Calculated properties

| Formula | Space group | System | Method | Remark | Mean Fermi velocity ⟨v$_F$⟩ [10⁵ m/s] |
|---|---|---|---|---|---|
| RuCu$_2$Al | #164 | in the AgCu$_2$Al lattice | DFT-r2SCAN | doubtful | 3.020 |
| D022 vanadium trialuminide | - | biaxial ε$_∥$ = +1%, (001) plane | RPBE | - | 2.131 |